Simulation summary

[PBEsol (partly with r2SCAN force constants) + T-matrix] GaN, Be replacing Ga, in the q = -1 charge state (remark: not checked against measurements; the defect's scattering is probably a little low; a charged defect's resonance can depend on the cell's size): minimum resonant phonon-scattering frequency, sharp or broad, from the phase shifts δ(ω) = 7.6 THz